First-principles data

According to r²SCAN, Ba3AuIn (space group #62) (slab: large) (remark: +1.87 eV on another face) has an E_ads(H) − E_ads(O) (r2SCAN) of 2.16 eV.